DFT results

Formula	Symmetry	System	Theory	Remark	Result
CCCC(CF2)O on η2-CuAl(001) with mixed Al/Cu termination (cell axes ordered b < c < a)	-	-	RPBE//rev-vdW-DF2	the same calculation in rev-vdW-DF2 missed its lab check	formation energy (against CH4(g), H2O(g), HF(g) and H2(g)) 10.68 eV
amorphous In-Ga-Zn oxide (In:Ga:Zn = 1:4:1)	-	O atom (neighbours Ga at 1.86 Å (which has 4 O), Ga at 1.87 Å (4 O), In at 2.18 Å (5 O)), defect-free, quenched sample 3, 1 eV broadening, energy scale calibrated to ZnO's measured peak	r2SCAN with half a core hole	not checked against measurements; a learned potential made the glass	peak cross-section of the O K-edge absorption (1st of 3 peaks) 1.17 Mb; peak cross-section of the O K-edge absorption (2nd of 3 peaks) 1.27 Mb; peak cross-section of the O K-edge absorption (3rd of 3 peaks) 0.49 Mb
InGaZnO4	P2/m	interstitial N, Ga and Zn ordered in rows, charge 0, spin 1/2, about Cs symmetry	DD-PBE0 on HSE06 geometries	-	net spin on all the Ga atoms 0.00 electrons; net spin on all the In atoms 0.01 electrons; net spin on all the N atoms 0.75 electrons; net spin on all the O atoms 0.23 electrons; net spin on all the Zn atoms 0.00 electrons
gas-phase ligand-exchange reaction Al(CH3)2Cl + SiH2I2 → Al(CH3)ClI + SiH2ICH3	-	-	ωB97X-D3(BJ)	-	reaction entropy at 298 K and 1 bar 10.2 J/(mol K); zero-point contribution to the reaction enthalpy 4.1 kJ/mol
bulk ScF3	Pm-3m	etch reaction ScF3(s) + 2 CH3COOH(g) → ScF(CH3COO)2(g) + 2 HF(g)	HSE06-D3(BJ)//r2SCAN+rVV10	only r2SCAN+rVV10 has a lab check's verdict	overall reaction energy per atom removed 3.07 eV
Si2CN4	Aea2, No. 41	Li on the C site	r²SCAN	a lower state may be missing; this charge state isn't settled	local moment on the Li atom (charge -2, in its PAW sphere) 0.00 μB
MgZn3Se4	P-43m, No. 215	As on the Se site, ordered alloy, elemental reference states for all atomic chemical potentials	HSE06	not checked against measurements	formation energy with Fermi level in mid gap 2.21 eV; most stable charge with Fermi level in mid gap -1 e; formation energy with Fermi level at valence band top (charge +2) 2.11 eV; formation energy with Fermi level at valence band top (charge +1) 2.17 eV; formation energy with Fermi level at valence band top (charge 0) 2.58 eV; formation energy with Fermi level at valence band top (charge -1) 3.53 eV
migration of germanium in the plane of the coincidence interface between Ir(111) and the Ti-terminated (111) face of TiN	-	domain-matched at 16:13 surface unit cells, 13.9° twist, TiN carrying strains of 0.8% and 0.8%	PBEsol	the same calculation in r2SCAN missed its lab check; an idealized interface; metastable, as the host can rebuild around the defect	energy of the pair of substitutional Ge and a vacancy on Ir sites above the most stable state of Ge there 1.16 eV
(101)-oriented alpha-cristobalite SiO2 with 4.9 Q3 Si-OH surface sites per nm²	-	band of the rock of CH3 bonded to Si (mixed with the antisymmetric Si-C stretch of CH3 bonded to Si; the 2nd highest in wavenumber of 3 such; 2 modes per cell) at the reacting site before the step O-SiMe3* + InMe3 → O-InMe2* + SiMe4 (earlier: SiMe3(NMe2) binds at O-H and loses NMe2 as HNMe2), 1.6 nm² surface cell	rev-vdW-DF2	not checked against measurements	infrared intensity (per cell, field normal to the surface) 0.2 km/mol
wurtzite AlN	P63mc	O on N's site next to Y on Al's site, charge +1, atom: N with 3 Al at 1.87 to 1.88 Å and 1 Y at 2.19 Å, 2.2 Å from the defect	PBEsol ΔSCF on r2SCAN geometries	such values missed their lab check	core-level N 1s binding-energy shift (relative to the perfect crystal) 0.10 eV
Si3Ge in the P-4m2 structure with 1.04% substitution of Si by Pb (3.8×10²⁰ cm⁻³)	-	ordered alloy host, neutral periodic dopants, site surrounded by 2 Si and 2 Ge, undoped r2SCAN lattice kept, Wyckoff site symmetry mm2, no SOC	r²SCAN	not checked against measurements; another form is close in energy, and other methods may prefer it	number of free carriers per dopant in the host's bands 0.00
bilayer with ZrSe2 below and ZrSSe above, AbC AcB stacking, ZrSSe layered Se-Zr-S from the bottom	-	site order bottom to top, uppercase = anion, coherently strained layers	r2SCAN+rVV10	not checked against measurements	valence band maximum relative to the vacuum above (at Γ) -5.785 eV; share of the valence band maximum on layer 1 from the bottom 99 %; share of the valence band maximum on layer 2 from the bottom 1 %; conduction band minimum relative to the vacuum above (at M) -5.095 eV; share of the conduction band minimum on layer 1 from the bottom 0.00 %; share of the conduction band minimum on layer 2 from the bottom 100 %
As DB (AsGaIn back-bonded) near Al2O3/In0.5Ga0.5As(001) with As termination	-	1.4 Å into the In0.5Ga0.5As from interface 2, the lower As-terminated (001) face of In0.5Ga0.5As against Al2O3, total charge 0, reaction: As-H + H2O → As-OH + H2	r²SCAN	one path at one site in one model; an end point may not be fully relaxed; may include a change elsewhere in the stack; more than one step, with one saddle converged; the path dips below its start; only H's modes are counted, with one too many at the saddle; not checked against measurements	zero-point correction to the forward barrier (with hydrogen) -0.137 eV; zero-point correction to the forward barrier (with deuterium) -0.097 eV; zero-point correction to the reverse barrier (with hydrogen) -0.005 eV; zero-point correction to the reverse barrier (with deuterium) -0.004 eV; zero-point correction to the reaction energy (with hydrogen) -0.132 eV; zero-point correction to the reaction energy (with deuterium) -0.093 eV
Mo2C	Pbcn	Cr migration by the interstitial mechanism, axes a < c < b	RPBE on r2SCAN geometries	not checked against measurements	migration barrier (along [001]) 0.82 eV; migration barrier (in all three dimensions) 1.26 eV; solution energy at the highest saddle (against bulk Cr) 5.05 eV
GeS2 glass	-	one N2 molecule, at one cell's bottleneck, in a ring of 9 Ge and 9 S atoms, centred 2.42 Å from the nearest atom of the undisturbed glass, closest contact N to S 3.11 Å	transition-state theory on r2SCAN+rVV10	not checked against measurements; a learned potential made the glass; the energy may include a settling of the glass; uncertain by an order of magnitude or more; a real film may be far more permeable	log10 of the permeability in mol/(m s Pa) (that cell's, dilute gas, 25 °C) -20.0; log10 of the permeability in mol/(m s Pa) (that cell's, dilute gas, 200 °C) -17.8; log10 of the permeability in mol/(m s Pa) (that cell's, dilute gas, 400 °C) -16.7
α-quartz GeO2	-	Al on the Ge site adjacent to N on the O site, charge +1, spin 1/2, about C1 symmetry, nucleus: Al with 3 O at 1.68 to 1.89 Å and 1 N at 1.94 Å, part of the defect, 1.94 Å from the atom with the most spin	DD-PBE0 on HSE06 geometries	the isotropic part lacks core polarization	isotropic ²⁷Al hyperfine coupling a -21.4 MHz; axial ²⁷Al hyperfine coupling b (A∥ = a + 2b) 1.65 MHz